We ran DFT-PBEsol on PdNi5Te6Se2 (R3m) (at 0.5 GPa) and found that its density of states within about 0.4 eV of the Fermi energy is 0.596 states/eV per atom.
When Hg₃Pb₂S₂Te₃ (No. 8) (fixed Cd₂Hg₃S₂Te₃ cell) is calculated with DFT-HSE06, the calculated minimum direct band gap is 0.939 eV.
When MnFeCo₃PtNi₂ (No. 10) (under biaxial strain of +3.6% in the (001) plane) is calculated with DFT-HSE06, the density of states within about 0.2 eV of the Fermi energy is 0.235 states/eV per atom, the spin polarization around the Fermi energy is -25.53 % and the largest atomic spin magnetic moment is 3.967 μB.
When Mn₃Fe₃Pt₂Ni₂ (No. 99) is calculated with DFT-HSE06 (remark: doubtful: it relaxed to a cell whose proportions differ from the given one's by over 8%), the density of states within about 0.2 eV of the Fermi energy is 0.293 states/eV per atom, the spin polarization around the Fermi energy is -18.51 % and the largest atomic spin magnetic moment is 4.197 μB.
We ran DFT-HSE06 on TaNb₂Mo₁₃ (No. 123) and found that its calculated band gap Eg is 0.00 eV.
When VPd₆In (No. 123) (under an applied pressure of 5 GPa) is calculated with DFT-PBEsol, the density of states within about 0.2 eV of the Fermi energy is 0.544 states/eV per atom, the spin polarization around the Fermi energy is 19.64 % and the largest atomic spin magnetic moment is 0.146 μB.
We ran mBEEF on BaVO3 (Pm-3m) and found that its density of states within about 0.2 eV of the Fermi energy is 0.315 states/eV per atom, its spin polarization around the Fermi energy is 99.99 % and its largest atomic spin magnetic moment is 1.128 μB.
When SrPd4O8 (R-3m) (+1.5% biaxial strain in the (0001) plane) is calculated with DFT-PBEsol, the atomic volume is 15.0 A^3/atom.